We ran PBEsol on interstitial P at the Σ9 (114)[1-10] symmetric tilt grain boundary in bcc W (one P atom per 0.21 nm² of boundary, pulled along its normal at 0 K with the lateral lattice held, 34-site bicrystal 4.5 Å across at its narrowest with boundaries 13 Å apart) (remark: not checked against measurements; usually a few % past an instability) and found that its ideal tensile strength σ_max (peak normal stress) is 29.9 GPa.
We ran transition-state theory on RPBE//r2SCAN+rVV10 on the reaction SiHCl3(g) → SiHCl2* + Cl* (dissociative adsorption; SiHCl2 goes to the Ge atom and Cl to the Si atom) at the two atoms of one dimer (bare Si and bare Ge) on otherwise H-covered Si(001) with a (2×1) reconstruction (surface cell area 2.36 nm²) (remark: r2SCAN+rVV10 missed its lab check on barriers) and found that its base-10 logarithm of the per-site rate (s⁻¹, per free site) of barrier crossing from the gas at 1 Torr and 400 °C is -3.4, its base-10 logarithm of the per-site rate (s⁻¹, per free site) of barrier crossing from the gas at 1 Torr and 600 °C is -2.3, its base-10 logarithm of the per-site rate (s⁻¹, per free site) of barrier crossing from the gas at 1 Torr and 800 °C is -1.6 and its base-10 logarithm of the per-site rate (s⁻¹, per free site) of barrier crossing from the gas at 1 Torr and 1000 °C is -1.1.
When an O atom (bonded to 1 In, 1 Ga and 1 Zn; 3.36 Å from the defect) at interstitial H (charge -1; as a hydroxyl; nearest metals Zn at 2.7 Å, In at 2.8 Å, Ga at 2.8 Å, In at 3.0 Å and Zn at 3.1 Å) in low-density amorphous InGaZnO4 (5.24 g/cm³) is calculated with r2SCAN (remark: such values missed their lab check; a learned potential made the glass; metals trap two of the electrons, and in HSE06 such forms are almost never as stable as charge +1; includes a lasting rearrangement of the glass), the nuclear quadrupole coupling constant C_Q of ¹⁷O is 5.55 MHz and the quadrupole asymmetry parameter η is 0.33.
When the Sn_Ru substitutional defect in the outermost plane of the stepped Ru(10-15) facet is calculated with BEEF-vdW on rescaled rev-vdW-DF2 geometries (remark: the same calculation in rev-vdW-DF2 missed its lab check on pure metals), the substitution energy referenced to solid α-Sn and solid Ru is -2.17 eV and the E_seg (vs. equivalent site 3.9 Å deep, negative when this site is preferred) is -2.77 eV.
When gaseous PdI2⁻ (doublet, anion of: palladium diiodide) is calculated with ωB97X-D3(BJ), the zero point energy (ZPE) is 0.030 eV.
We ran r2SCAN on an In atom (with a share of the trapped electrons; neighbours O at 2.08, 2.20, 2.21 and 2.28 Å; nearest metal Zn at 2.98 Å; 2.12 Å from the defect) at an O vacancy (charge 0; the missing O was bonded to 4 In; nearest metals In at 2.0 Å, In at 2.1 Å, In at 2.3 Å, In at 2.4 Å and In at 3.5 Å) in amorphous In-Zn oxide (In:Zn = 5:1) (remark: not checked against measurements; a learned potential made the glass; it may ionize in a larger cell; with the core hole its sign may differ) and found that its initial-state In 1s core-level binding energy shift relative to the In average in the defect-free film is 0.23 eV and its initial-state contribution to the In 1s binding energy shift, referenced to the same atom with no defect present is 0.26 eV.
We ran DD-r2SCAN on interstitial Ru in α-Al2O3 (R-3c) (net spin 1 μB at charge +1 and 2 μB at charge 0) (remark: the spin is unsure) and found that its donor level (+/0) above Ev is 7.23 eV and its donor level (+/0) below Ec is 2.92 eV.
When an In atom (neighbours O at 2.05, 2.09, 2.10 and 2.16 Å; nearest metal Ga at 3.17 Å; 2.1 Å from the defect) at an O vacancy (charge +2; the missing O was bonded to 2 In, 1 Ga and 1 Zn; nearest metals In at 2.1 Å, Ga at 2.2 Å, Zn at 2.5 Å, Zn at 3.6 Å and In at 3.6 Å) in amorphous In-Ga-Zn oxide (In:Ga:Zn = 1:3:2) is calculated with r2SCAN (remark: not checked against measurements; a learned potential made the glass; without the cell's charged background, about 0.2 eV higher per unit of positive charge; with the core hole its sign may differ), the initial-state In 1s core-level binding energy shift relative to the In average in the defect-free film is 0.40 eV and the initial-state contribution to the In 1s binding energy shift, referenced to the same atom with no defect present is 0.51 eV.
We ran transition-state theory on rev-vdW-DF2//r2SCAN+rVV10 on the reaction O-H* + HfCp(OMe)3 → O-Hf(OMe)3* + CpH (HfCp(OMe)3 = (cyclopentadienyl)trimethoxohafnium) on OH-covered Cu2O(100) (5.6 bridging OH per nm²), a model for native Cu oxide (1.43 nm² supercell, gas pressure 10 Pa) (remark: this method missed its lab check on sticking probabilities; with estimated vibrations) and found that its log k (base 10, k in s⁻¹) for the surface reaction from the adsorbed state at 250 °C is 6.7.
When the AlH(N(CH3)2)2 surface species on (110)-oriented, Al/Rh-terminated RhAl is calculated with rev-vdW-DF2, the adsorption-induced change in zero-point energy is 0.05 eV, the net atoms-in-molecules (AIM) charge of the adsorbate is 0.10 e, the ΔΦ_ads at an area of 1.01 nm² per adsorbate is -1.25 eV and the harmonic ν_max of the adsorbate is 3004 1/cm.
We ran r2SCAN with spin–orbit coupling on Al3Ni2La5 (Cmcm, orthorhombic) (r2SCAN-relaxed structure, b < c < a) and found that its product of bulk resistivity and electron mean free path for current along a, with constant mean free path is 29.7 ×10⁻¹⁶ Ω m², its b-axis ρ₀λ figure of merit in the constant-mean-free-path approximation is 36.0 ×10⁻¹⁶ Ω m², its ρ₀λ product along c (constant mean free path approximation) is 24.6 ×10⁻¹⁶ Ω m² and its resistivity times electron mean free path (same λ for all states, from the directional mean of the conductivity) is 29.4 ×10⁻¹⁶ Ω m².
When the reaction O-H* + SiCl4 → O-SiCl3* + HCl on a-Si2N2O with NH2, OH and NH surface densities of 1.7, 3.4 and 3.4 nm⁻² (1.18 nm² surface unit cell) is calculated with rev-vdW-DF2//r2SCAN+rVV10 (remark: r2SCAN+rVV10 missed its lab check on barriers; its edge-sharing tetrahedra may be unusually reactive; one patch of a glass that a learned potential made; the slab has a lower form), the activation barrier from the adsorbed state is 0.52 eV and the apparent activation energy relative to the separated reactants is 0.14 eV.
When substitutional P on the Si site 3.1 Å below the Ni-terminated δ-Ni2Si(100) surface (axis convention b < a < c) is calculated with rev-vdW-DF2, the height h of P above the top atoms of the bare surface is -3.02 Å, the P displacement from the ideal lattice site is 0.09 Å, the shortest P–Ni distance is 2.27 Å, the atoms-in-molecules (AIM) charge of phosphorus is -0.20 e and the maximum host-atom displacement Δr_max is 0.10 Å.
We ran HSE06//r2SCAN+rVV10 on the reaction HF(g) → HF(surface, split or whole) on (10-10) face of β-Si3N4, initially adsorbate-free, following HF uptake of 1.5 molecules/nm² (surface unit cell of 1.32 nm²) (remark: not checked against measurements; a rebuilt layer, which a real surface needn't reach) and found that its coverage-averaged reaction energy, 0 → this coverage is -4.74 eV and its average ΔE of reaction over the coverage range from 0.8 per nm² to the present coverage is -4.86 eV.
We ran PBEsol on HSE06 geometries on a native P interstitial (P_i) in GaP (charge 0, spin 1/2, about Cs symmetry, nucleus: P with 1 P at 2.10 Å and 3 Ga at 2.31 to 2.41 Å, 2.1 Å from the atom with the most spin) and found that its site spin magnetisation (Voronoi-cell integration) is 0.131 electrons.
When Sc on C's site in 4H-SiC (P63mc) (4H polytype, hexagonal (h) C site, charge +1, Sc relaxed off the site, like an interstitial beside a vacancy, no free-carrier scattering, 1e20 defects/cm³) is calculated with PBEsol (partly with r2SCAN force constants) + T-matrix and Boltzmann transport (remark: the same calculation in r2SCAN missed its lab check on dopants that give free carriers; the defect's scattering is probably a little low; from a small supercell, whose images affect the defect strongly), the average defect scattering rate of 2 THz phonons from the force-constant difference alone is 0.39 ns⁻¹, the average defect scattering rate of 3 THz phonons from the force-constant difference alone is 2.3 ns⁻¹, the average defect scattering rate of 4 THz phonons from the force-constant difference alone is 9.0 ns⁻¹, the average defect scattering rate of 6 THz phonons from the force-constant difference alone is 130 ns⁻¹, the average defect scattering rate of 8 THz phonons from the force-constant difference alone is 210 ns⁻¹ and the average defect scattering rate of 12 THz phonons from the force-constant difference alone is 220 ns⁻¹.
We ran ωB97X-D3(BJ) on gaseous C6H5F (name: fluorobenzene) and found that its zero point energy (ZPE) is 2.534 eV.
When Ni at an interstitial site (Ni_i) in GaN (charge +1, spin 1/2, about Cs symmetry, nucleus: Ni with 3 N at 1.92 to 1.98 Å and 6 Ga at 2.31 to 2.46 Å, part of the defect and with the most spin) is calculated with DD-PBE0 on HSE06 geometries, the site spin magnetisation (Voronoi-cell integration) is 0.836 electrons.
We ran ωB97M(2)//PBE0-D3(BJ) on the gas-phase reaction MoO2Cl2(PH3) → MoO2Cl2 + PH3 (remark: this method missed its lab check) and found that its bond-breaking enthalpy at 298 K is 22.4 kJ mol⁻¹.
When the half-reaction [CoCl2(H2O)4]⁺(aq) + e⁻ → [CoCl2(H2O)4](aq) is calculated with ωB97M-V/SMD//B3LYP-D4 with 12 explicit outer waters (remark: the method's mean absolute error on like measurements is 0.19 V), the standard half-cell reduction potential versus SHE is 1.83 V.
We ran r2SCAN on polar orthorhombic (Pca21) HfO2 with Si on 3.12% of the cation sites (zero external stress, one Hf31SiO64 SQS supercell, one domain, index 1 for the long axis and 3 for the polar axis, pointing along P relative to fluorite) (remark: not checked against measurements) and found that its second-order elastic constant C11 is 327 GPa, its second-order elastic constant C22 is 387 GPa, its second-order elastic constant C33 is 398 GPa, its second-order elastic constant C23 is 127 GPa, its second-order elastic constant C13 is 91 GPa and its second-order elastic constant C12 is 118 GPa.
When the gas-phase reaction SnH3(NiPr2) → SnH3(NHiPr) + propene is calculated with r2SCAN-D4//PBE0-D3(BJ) (remark: not checked against measurements), the reaction enthalpy change, ΔH_rxn (298 K) is 61.2 kJ mol⁻¹.
When a neutral P atom on Ge's site in H-covered Ge(110) (surface cell area 1.36 nm²) is calculated with r2SCAN+rVV10, the average P-host bond distance d_avg (surface atomic layer) is 2.41 Å, the average phosphorus–host bond length (phosphorus in the second atomic layer) is 2.41 Å, the average bond distance ⟨r⟩ to the surrounding host atoms for P in the third atomic plane is 2.43 Å, the mean length of the P atom's bonds to the host (in the fourth atomic layer) is 2.44 Å, the d_avg of the P–host bonds with P in atomic layer 6 is 2.44 Å and the mean length of the P atom's bonds to the host (in the top atomic layer, without that site's H) is 2.36 Å.
We ran LAK + Boltzmann transport with a constant mean free path on AgYSb2 (P4/nmm, tetragonal) (r2SCAN-relaxed structure) (remark: not checked against measurements) and found that its transverse orbital magnetoresistance Δρ/ρ at Bλ = 100 T nm (averaged over three axes) is 3.8 %, its transverse orbital magnetoresistance Δρ/ρ at Bλ = 1000 T nm (averaged over three axes) is 100 %, its three-axis-averaged longitudinal orbital magnetoresistance at Bλ = 100 T·nm is 2.5 % and its three-axis-averaged longitudinal orbital magnetoresistance at Bλ = 1000 T·nm is 33 %.
We ran HSE06 on r2SCAN geometries on a Zn atom (bonded to 4 O at 1.93 to 2.09 Å) in non-crystalline In–Ga–Zn oxide with [In]:[Ga]:[Zn] = 1:3:6 (no defects, quench #2) (remark: such values missed their lab check; a learned potential made the glass) and found that its electric quadrupole interaction constant C_Q(⁶⁷Zn) is 24.3 MHz.
We ran r2SCAN-D4/SMD//B3LYP-D4 on the aqueous Si(OH)3-OSiH3 + H2O2 reaction (Si–O cleaved, etchant O–O bond preserved, SiO2 cluster model) (3 extra explicit H2O, [etchant] = 1 M, associative alternative to the lowest pathway found) (remark: this method missed its lab check) and found that its Δ‡G at 25 °C (greatest increase from the reactants or any preceding local minimum) is 84.9 kJ mol⁻¹.
We ran RPBE on rescaled r2SCAN geometries on O at an interstitial site (O_i) in Ta2N (P-31m, trigonal) (energetically most favorable site, gaseous O2 as the O reservoir) (remark: not checked against measurements) and found that its heat of solution without zero-point correction is -1.06 eV and its E_sol incl. r2SCAN ZPE is -1.03 eV.
We ran HSE06 on r2SCAN+rVV10 geometries on a Pca2_1 Hf0.5Zr0.5O2 (111) slab in vacuum (2 cation layers) (polar c axis, layer-by-layer Hf/Zr ordering, OH⁻ and H⁺ adsorbed on the positive and negative faces respectively, each at 1 per 45 Å²) (remark: not checked against measurements; sensitive to the arrangement of H; the k-mesh can miss a band edge) and found that its ionization potential (IP) on the positive-polarization side is 7.33 eV, its IP on the negative side of the polarization is 6.92 eV, its electron affinity of the positive polar surface is 2.14 eV, its Eea (negatively polarised face) is 1.72 eV and its computed energy gap (counting any surface states) is 5.2 eV.
We ran HSE06 (relaxed in HSE06) on one added water molecule (whole or as two hydroxyls) in amorphous In-Zn oxide (In:Zn = 1:1) (at a site beside a void where it rests at charge 0 as two hydroxyls, with O bonded to In at 2.12 Å, Zn at 2.16 Å, Zn at 2.29 Å, and O bonded to Zn at 2.04 Å, In at 2.29 Å, In at 2.33 Å, Fermi level at the conduction band minimum, against water vapour) (remark: a learned potential made the glass; not checked against measurements, and a related check on crystals missed; without dispersion; one site in one model; includes a lasting rearrangement of the glass) and found that its formation energy in charge state 0 is -0.57 eV.
We ran RPBE on r2SCAN geometries on dissolved Ag in Cu (Fm-3m) (remark: the same calculation in r2SCAN missed its lab check on differences between solutes) and found that its equilibrium vacancy-mechanism diffusion activation energy Q, measured from its lowest-energy site is 1.51 eV.
When a single H atom adsorbed on Ni(100) is calculated with transition-state theory on r2SCAN+rVV10 with RPBE's prefactor (remark: this method missed its lab check on barriers), the adatom hop rate per path along the easy diffusion direction at 25 °C is 5.7e+10 s⁻¹.
When gaseous Ru(OH)ClF4 is calculated with ωB97M-V//ωB97X-D3(BJ) (remark: spin-contaminated), the 2S+1 (ground state) is 3.